{"compound": "Hf3Cu2Ge3", "space_group": "Cmcm", "method": "r²SCAN", "shear modulus [GPa]": 79, "Young's modulus [GPa]": 203}
{"compound": "Cd3 Cu8 Nb1 Se8 Sn4 Te8", "space_group": "Cm", "method": "r2SCAN+rVV10", "net moment [μB/atom]": 0.00}
{"compound": "Cu3 Se2 Ta1 Te2", "space_group": "Cmm2", "method": "HSE06+D3", "calculated band gap [eV]": 1.77}
{"compound": "Fe1 Mg1 O10 Ti4", "space_group": "Amm2", "method": "r2SCAN+U", "net moment [μB/atom]": 0.00}
{"compound": "Co2 Si1 Zn1", "space_group": "P4/mmm", "method": "PBEsol", "density [g/cm³]": 8.13, "energy above competing phases [meV/atom]": -14, "states at Fermi level [per eV per atom]": 0.53}
{"compound": "Co2Ni6Cu3", "space_group": "R-3m", "method": "r²SCAN", "remark": "the magnetic order is undecided", "largest atomic moment [μB]": 2.00, "magnetisation [T]": 0.71, "size of the spin polarisation at Fermi level [%]": 58, "lead of parallel spins over the best other order [meV per magnetic atom]": 0.0}
{"compound": "Li1 O4 P1 Rb2", "space_group": "Cmc2_1", "method": "HSE06", "calculated least direct gap [eV]": 6.38, "calculated band gap with spin-orbit coupling [eV]": 6.35}
{"compound": "Bi15 Pd1 S48 Sc16", "space_group": "P1", "system": "(0 0 1) surface", "method": "r²SCAN", "surface energy [J/m2]": 0.49}
{"compound": "MgNiSi2O6", "space_group": "C2/c", "system": "(110) surface", "method": "r2SCAN+U", "remark": "with the H2O split", "adsorption energy of H2O on a metal or metalloid ion [eV]": -1.63, "adsorption energy of H2O on a metal or metalloid ion less that of NH3 [eV]": -0.40}
{"compound": "Mn1 O27 Sr26", "space_group": "Fm-3m", "method": "r2SCAN0", "calculated band gap [eV]": 5.26}
{"compound": "BaAgBi", "space_group": "P63/mmc", "method": "r²SCAN", "energy of formation [eV/atom]": -0.80}
{"compound": "Al2 Mo1 Ti3", "space_group": "P-3m1", "method": "r²SCAN", "bulk modulus [GPa]": 146}
{"compound": "Co1 Ga3 N20 O56", "space_group": "C2", "method": "r2SCAN+rVV10", "bulk modulus [GPa]": 20}
{"compound": "Cu15 Ge4", "space_group": "I-43d", "method": "PBEsol", "energy of formation [eV/atom]": -0.02}
{"compound": "Pd5 Si1", "space_group": "C2/m", "system": "interstitial B atom", "method": "r²SCAN", "binding energy of one added B atom [eV]": 0.39, "volume that one added B atom takes up [Å³]": 9.2, "change of the cell's net moment with one B atom added [μB]": 0.00}
{"compound": "Hf24 Si15 Sn1", "space_group": "Imm2", "system": "(0 1 1) surface", "method": "r²SCAN", "surface energy [J/m2]": 2.08}
{"compound": "Be1 Ca2 N2", "space_group": "I4/mmm", "method": "r²SCAN", "energy of formation [eV/atom]": -1.15}
{"compound": "Mo1 O32 S8 Te7", "space_group": "P1", "system": "spin-paired calculation", "method": "r²SCAN", "calculated least direct gap [eV]": 1.54}
{"compound": "Ti5CN4", "space_group": "R-3m", "method": "r2SCAN+rVV10", "energy of formation [eV/atom]": -1.84}
{"compound": "perovskite BaUO3", "space_group": "Pnma", "method": "r²SCAN", "calculated least direct gap [eV]": 0.50, "calculated band gap with spin-orbit coupling [eV]": 0.44}
{"compound": "Ga3 O7 Sm1 Sr1", "space_group": "Cmm2", "method": "HSE06", "volume [Å³/atom]": 14.1}
{"compound": "layered perovskite Sr2TiO4", "method": "G0W0 with the Bethe-Salpeter equation (from r2SCAN)", "energy of the lowest direct exciton by G0W0 and the Bethe-Salpeter equation [eV]": 3.87, "calculated binding energy of the exciton that the optical gap counts [eV]": 0.43}
{"compound": "Cu1 Nb1 Si2", "space_group": "P4/nmm", "system": "(0 0 1) surface", "method": "RPBE", "remark": "on the Cu side of (001), next to Cu", "barrier to splitting gaseous H2 in RPBE [eV]": 0.645, "transition-state energy for splitting H2 in RPBE [eV]": 0.64, "energy of H2's fragments side by side in RPBE [eV]": 0.07}
{"compound": "Au5 V1", "space_group": "Cmmm", "method": "r²SCAN", "net moment [μB/atom]": 0.00}